Computed values

Ta2RuPdSn2 (I-42d) by HSE06 → compression modulus 176 GPa
BaAuSn (Imm2, orthorhombic) by PBEsol → compression modulus 50 GPa
CrPd8 (I4/mmm, tetragonal) by MACE-MPA-0 (machine-learned potential) → compression modulus 145 GPa
VTe2H (R3m) by rVV10 → compression modulus 43 GPa